Simulation summary

crystal, symmetry, functional, "calculated gap of the bands other than 4f, in the Hubbard-I limit [eV]"
Eu1 Li3 Mo1 N4, P-43m, PBEsol, 1.9